Simulation summary

Calculations on zinc-blende BeS (space group F-43m, cubic) with r²SCAN yield a bulk modulus B of 97 GPa. Experimentally, it has a bulk modulus of 105 GPa.